{"formula": "As1 Mg1 Ni2(010)", "sg": "Cmcm", "case": "4.8 Å film", "xc": "DFT (r2SCAN)", "mean density of states in a window of roughly ±0.2 eV centred on EF [states/eV per atom]": 0.507}
{"formula": "LaAu2Ge2", "sg": "P4/nmm", "case": "neutral La-on-Au antisite (5-fold site), 30-atom cell, from the pure elements", "xc": "PET-OMAD-S (machine-learned potential)", "defect formation enthalpy ΔHf [eV]": 1.17}
{"formula": "Ag1 Cd1 In1 Mg1 S4", "sg": "Cm", "xc": "DFT (PBEsol)", "bulk modulus B [GPa]": 58}
{"formula": "rutile iridium oxide", "case": "V_Ir (q = 0) center, 24-atom cell", "xc": "DFT (r2SCAN)", "mean density of states in a window of roughly ±0.4 eV centred on EF [states/eV per atom]": 0.534}
{"formula": "Cr4 V1 W3(110)", "sg": "P4/mmm", "case": "8.4 Å film", "xc": "DFT (PBEsol)", "γ_surf [J m⁻²]": 3.47}
{"formula": "Ca1 Na1 O4 V1", "sg": "Cmcm", "case": "Nb_V center, 1 in 4", "xc": "r2SCAN+D3(BJ)", "substitutional energy [eV]": -0.17}
{"formula": "Ca3Ga2Ge2", "sg": "Immm", "case": "(010) surface, 11.1 Å film", "xc": "MACE-MPA-0 (machine-learned potential)", "γ_surf [J m⁻²]": 0.81}
{"formula": "Au3 Ca3 Mg2", "sg": "P-31m", "case": "V_Ca (q = 0) center, 48-atom cell, from the pure elements", "xc": "DFT (r2SCAN)", "defect formation enthalpy ΔHf [eV]": 2.08}
{"formula": "TiTaPt2Al4", "sg": "Pmm2", "case": "neutral Ta-on-Al antisite (site 2 of 4), 32-atom cell", "xc": "r2SCAN+D3(BJ)-ATM", "mean density of states in a window of roughly ±0.4 eV centred on EF [states/eV per atom]": 0.580}
{"formula": "ScCoCuSn", "sg": "F-43m", "case": "neutral Cu vacancy, 32-atom cell", "xc": "DFT (r2SCAN)", "spin polarization near EF [%]": -48.27, "total magnetic moment per cell [Bohr magnetons]": 11.07, "largest single-site spin moment (m_max) [Bohr magnetons]": 1.740}
{"formula": "As2 Fe1 Hf6", "sg": "P-62m", "xc": "PET-OMat-S (machine-learned potential)", "elastic stiffness constant C44 [GPa]": 82.36, "highest phonon frequency at q = 0 for the cell used in the calculation [cm⁻¹]": 217.2, "Poisson's ratio (Voigt–Reuss–Hill average)": 0.295, "polycrystalline longitudinal sound velocity [km s⁻¹]": 4.144, "polycrystalline shear wave velocity [km s⁻¹]": 2.235, "Debye temperature derived from elastic moduli [K]": 279.3}
{"formula": "C2 Hf3 O1", "sg": "C2/m", "xc": "DFT (r2SCAN)", "E_f [eV/atom]": -1.77}